Computed values

HfPtSi₂ (Pmn2₁, #31), Va_{Pt}⁰, 32 atoms per supercell, pure elements as reference by DFT (r2SCAN) → defect formation energy 2.00 eV
Mo₂Se₈TiW (Pmm2, #25), Va_{Se}⁰ (next to 2 Mo and 1 Ti), 24 atoms per supercell, pure elements as reference by rVV10 → defect formation energy 2.11 eV
AuCuSi₂ (P2/m, #10), Au_{Si}⁰, 32 atoms per supercell, pure elements as reference by DFT-PBEsol → defect formation energy 0.75 eV
Ge₃NiPt₄Sr₂ (P4̄m2, #115), Ni_{Pt}⁰ (site 3 of 3), 30 atoms per supercell, pure elements as reference by DFT (r2SCAN) → defect formation energy 1.05 eV
BiCu₂InSe₄ (I4̄2m, #121), Se_{Bi}⁰, 32 atoms per supercell, pure elements as reference by r2SCAN+SOC (remark: doubtful: it includes the strain energy of another functional's geometry) → defect formation energy 1.47 eV
CrV₄ (R3̄m, #166), Va_{V}⁰ (14-fold site), supercell size: 35 atoms, chemical potential limit: V-rich by r2SCAN+rVV10 → defect formation energy 3.61 eV
BrHIY, Va_{Br}⁰ in a sheet, 36 atoms per supercell, pure elements as reference by hybrid DFT (HSE06) → defect formation energy 3.75 eV
YZnAsO (R-3m), neutral O interstitial, 32-atom cell, from the pure elements by DFT-PBEsol → defect formation energy -2.09 eV
HfO₆Si₂ (C2/c, #15), Va_{O}⁰ (site 1 of 3), 36 atoms per supercell, pure elements as reference by DFT (r2SCAN) → defect formation energy 6.65 eV
Ba₂NaNi₃O₆ (Fmmm, #69), Naᵢ⁰, 24 atoms per supercell, pure elements as reference by DFT-PBEsol → defect formation energy 0.60 eV
Ti3In (Pm-3n), neutral Ti vacancy, 32-atom cell, In-rich by PET-MAD-S 1.6 (machine-learned potential) → defect formation energy 1.75 eV
MnS₂Zr₆ (P31m, #157), Va_{S}⁰, 27 atoms per supercell, pure elements as reference by DFT (r2SCAN) (remark: doubtful: it includes the strain energy of another functional's geometry) → defect formation energy 4.82 eV
O₄TiZn₂ (Imma, #74), Va_{Zn}⁰ (6-fold site), 28 atoms per supercell, pure elements as reference by vdW-DF-C09 (remark: doubtful: it includes the strain energy of another functional's geometry) → defect formation energy 5.35 eV
YFe4Ni8 (C2/m), neutral Ni vacancy (14-fold site), 26-atom cell, from the pure elements by DFT (r2SCAN) → defect formation energy 1.68 eV
Al₈CuMoTa (Cm, #8), Cu_{Al}⁰ (next to 7 Al, 3 Cu and 2 Mo), 33 atoms per supercell, pure elements as reference by hybrid DFT (HSE06) (remark: doubtful: it includes the strain energy of another functional's geometry) → defect formation energy 0.47 eV
Ga₂Mg₂Pt₃ (R3̄m, #166), Cᵢ⁰, 28 atoms per supercell, pure elements as reference by r2SCAN+rVV10+SOC (remark: doubtful: it includes the strain energy of another functional's geometry) → defect formation energy 3.52 eV